Calculated properties

We ran DFT (r2SCAN) on ZnTlInO4 [R3m] and found that its formation energy is -1.34 eV per atom.
When In5GaP6 [P3m1] (+1.5% uniaxial strain along [0001], other dimensions held) is calculated with HSE06@PBE, the calculated band gap is 1.15 eV.
When HgCdSb [F-43m] (same cell size and shape as AgCdSb) is calculated with DFT (PBEsol) (remark: without LO-TO splitting), the highest zone-center phonon is 129 cm⁻¹.
We ran DFT (PBEsol) on PdPtMn2 [F-43m] (remark: not the ground state) and found that its magnetic moment is 1.90 μB per atom.
In experiments on unstrained BeO (P63mc), the band gap is 10.6 eV. We ran hybrid DFT (HSE06) on bromellite (beryllia) ((0001) in-plane biaxial strain of +3.6%, no out-of-plane cell relaxation) and found that its calculated smallest direct gap is 8.489 eV.
When GeSi2O6 [C222] is calculated with PW91, the calculated smallest direct gap is 4.322 eV.
We ran DFT (PBEsol) on YScGaN3 [Imm2] (under 10 GPa) and found that its electron effective mass is 0.33 electron masses.
When NbWTe4 [P-6m2] (+2% biaxial strain in the (0001) plane) is calculated with DFT (r2SCAN), the density of states within about 0.2 eV of the Fermi level is 0.515 states/eV per atom.
When Ag2Ge2O3 [R-3m] (under 6 GPa) is calculated with DFT (PBEsol), the lattice constant a is 5.459 Å, the lattice constant c is 10.88 Å, the density is 7.254 g/cm³, the mean distance to the nearest neighbour is 2.054 Å, the shortest distance from Ag to its first shell of neighbours is 2.403 Å and the longest distance from Ag to its first shell of neighbours is 2.730 Å.
We ran PET-OMat-S (machine-learned potential) on ordered Mg0.75Zn0.25O [Pm-3m] (uniaxially strained by +1% along [110]) and found that its energy relative to the unstrained cell is 0.758 meV/atom and its uniaxial stress, positive in tension is 2.491 GPa.
When Ga2AlAs3 [P3m1] is calculated with PET-MAD-S 1.6 (machine-learned potential), the volume is 22.8 Å³ per atom.
When ordered Sn0.125Si0.875 [Cm] (uniaxially strained by +3% along [100]) is calculated with DFT (PBEsol), the energy relative to the unstrained cell is 7.825 meV/atom and the uniaxial stress, positive in tension is 3.893 GPa.
We ran rSCAN on a two-dimensional structure of MoSeTe (uniaxially strained in-plane by +1.5%, normal to a shortest lattice vector) and found that its calculated band gap is 1.28 eV.
When Mn3AgO4 [R-3c] is calculated with PBE+U, the formation energy is -1.43 eV per atom.
We ran PET-OMat-S (machine-learned potential) on Fe2CoGa [P4/mmm] and found that its elastic constant C44 is 93.19 GPa and its Poisson's ratio (Hill average) is 0.313.
We ran MACE-MPA-0+D3(BJ) (machine-learned potential) on AgH [P63mc] and found that its shear modulus (Hill average) is 26.71 GPa, its Young's modulus (Hill average) is 73.51 GPa, its elastic constant C11 is 135.3 GPa, its elastic constant C12 is 81.94 GPa, its elastic constant C13 is 79.95 GPa and its elastic constant C33 is 135.5 GPa.